compound; space group; functional; result
MnNi2Pd; P4/mmm; r2SCAN + spin-orbit coupling; "orbital moments (spins along c, Mn) 0.008 μB; orbital moments (spins along c, Pd) 0.018 μB; orbital moments (spins along a, Mn) 0.012 μB; orbital moments (spins along a, Pd) 0.022 μB"
MnZnB; Cmcm; r2SCAN + spin-orbit coupling; "orbital moments (spins along [0.18 1 0], Mn) 0.005 μB; orbital moments (spins along c, Mn) 0.003 μB"
ScFeNiSi2; #119; r2SCAN + spin-orbit coupling; "orbital moments (spins along c, Fe) 0.028 μB; orbital moments (spins along [110], Fe) 0.040 μB"
Ni2Pt6Al; P42/mnm; r2SCAN + spin-orbit coupling; "orbital moments (spins along c, Ni) 0.002 μB; orbital moments (spins along [110], Ni) 0.013 μB"
LaCo2Sb2; P4/nmm; r2SCAN + spin-orbit coupling; "orbital moments (spins along c, La) -0.005 μB; orbital moments (spins along a, La) -0.010 μB"
Rb2CaMnBr6; #148; r2SCAN + spin-orbit coupling; "orbital moments (spins along c, Mn) 0.012 μB; orbital moments (spins along a, Mn) 0.012 μB"
CrMn3Rh12; #123; r2SCAN + spin-orbit coupling; "orbital moments (spins along c, Cr) 0.020 μB; orbital moments (spins along a, Cr) 0.008 μB"
Ni4Rh3Ir; #12; r2SCAN + spin-orbit coupling; "orbital moments (spins along [1 0 0.48], Ir) 0.085 μB; orbital moments (spins along b, Ir) 0.134 μB"